We ran PET-MAD-S 1.6 (machine-learned potential) on TiBaSe3 (#140) and found that its C44 is 23.93 GPa, its Voigt-Reuss-Hill Poisson ratio ν_VRH is 0.303, its longitudinal sound speed in the polycrystalline material is 4.321 km/s, its isotropic aggregate VS is 2.295 km/s and its Debye characteristic temperature from elastic data is 258.3 K.
We ran PET-OMat-S (machine-learned potential) on Ti5Sc3P8 (#166) and found that its C44 is 90.71 GPa, its Voigt-Reuss-Hill Poisson ratio ν_VRH is 0.266, its longitudinal sound speed in the polycrystalline material is 7.234 km/s, its isotropic aggregate VS is 4.088 km/s and its Debye characteristic temperature from elastic data is 530.6 K.